Computed values

At the DFT (r2SCAN) level, BaTi4S8 [R-3m, no. 166] shows a net magnetization of 0.021 T and a spin polarization at EF of 3 %.
At the DFT (r2SCAN) level, Ti5NbIn4 [P4/mmm, no. 123] shows a net magnetization of 0.081 T and a spin polarization at EF of 22 %.
At the DFT (r2SCAN) level, PdPt3 [Pm-3m, no. 221] shows a net magnetization of 0.23 T and a spin polarization at EF of -32 %.
According to DFT (r2SCAN), HgPu(PO4)2 [C2/m] has a net magnetization of 0.25 T.
According to DFT (r2SCAN), Sc4FeAl3 [P4/mmm, no. 123] has a net magnetization of 0.079 T and a spin polarization at EF of -17 %.
At the r2SCAN+rVV10 level, La4GeSbN [Cmcm, no. 63] shows a net magnetization of 0.066 T and a spin polarization at EF of 19 %.
At the r2SCAN+rVV10 level, TaRuSe4 [Pmn21, no. 31] shows a net magnetization of 0.001 T and a spin polarization at EF of 6 %.
At the r2SCAN+U level, NiAsO2 [R-3m, no. 166] shows a net magnetization of 0.45 T and a spin polarization at EF of 27 %.
According to r2SCAN+rVV10, TlCdPuCl6 [P-31c, no. 163] has a net magnetization of 0.21 T.
According to DFT (r2SCAN), Ti2Fe3Al [P63/mmc, no. 194] has a net magnetization of 0.51 T and a spin polarization at EF of 24 %.
At the DFT (r2SCAN) level, YHfCo2 [P4/mmm, no. 123] shows a net magnetization of 0.22 T and a spin polarization at EF of 47 %.
At the r2SCAN+U+rVV10 level, KCaTiBr6 [C2/c, no. 15] shows a net magnetization of 0.039 T.
At the DFT (r2SCAN) level, V6FeGa [Amm2, no. 38] shows a net magnetization of 0.011 T and a spin polarization at EF of 16 %.
At the DFT (r2SCAN) level, CrRu2Zn [P4/mmm] shows a net magnetization of 0.20 T and a spin polarization at EF of 56 %.
According to DFT (r2SCAN), La3EuO4Cl4 [Pmm2] has a net magnetization of 0.30 T.
According to DFT (r2SCAN), Ti3Zn4 [P63/m, no. 176] has a net magnetization of 0.11 T and a spin polarization at EF of -15 %.
At the r2SCAN+rVV10 level, Eu(H2SO4)2(HSO4)2 [P-1, no. 2] shows a net magnetization of 0.26 T.
At the r2SCAN+rVV10 level, LiEuBi [Pnma, no. 62] shows a net magnetization of 1.01 T and a spin polarization at EF of 100 %.
According to DFT (r2SCAN), Sc2Co [I4/mmm, no. 139] has a net magnetization of 0.20 T and a spin polarization at EF of 98 %.
At the r2SCAN+U level, LaCoAsO6 [C2, no. 5] shows a net magnetization of 0.11 T.
According to DFT (r2SCAN), CrNi9In2 [P4/mmm, no. 123] has a net magnetization of 0.025 T and a spin polarization at EF of 80 %.
According to DFT (r2SCAN), La3MgCo8 [R3m, no. 160] has a net magnetization of 0.17 T and a spin polarization at EF of -35 %.
At the r2SCAN+rVV10 level, CsPa2Br8 [P-1, no. 2] shows a net magnetization of 0.080 T.
At the DFT (r2SCAN) level, Ba2Sr5Mg [Pbam, no. 55] shows a net magnetization of 0.003 T and a spin polarization at EF of -29 %.
At the r2SCAN+rVV10 level, NpP2S7 [Fddd, no. 70] shows a net magnetization of 0.14 T.
According to DFT (r2SCAN), ScNb4Ru5 [P4/mmm, no. 123] has a net magnetization of 0.088 T and a spin polarization at EF of 45 %.
According to DFT (r2SCAN), hexagonal MnFeGe has a net magnetization of 1.68 T and a spin polarization at EF of -37 %.
At the DFT (r2SCAN) level, Y3In4 [Immm, no. 71] shows a net magnetization of 0.063 T and a spin polarization at EF of 27 %.
At the DFT (r2SCAN) level, Fe6GaSi [P4/mmm, no. 123] shows a net magnetization of 1.80 T and a spin polarization at EF of 31 %.
At the r2SCAN+U+rVV10 level, Cs2RbMnCl6 [I4/mmm] shows a net magnetization of 0.15 T.
At the r2SCAN+U+rVV10 level, RbRhVCl6 [P312, no. 149] shows a net magnetization of 0.14 T.
At the DFT (r2SCAN) level, Ta2Fe7 [Fmmm] shows a net magnetization of 1.52 T and a spin polarization at EF of -11 %.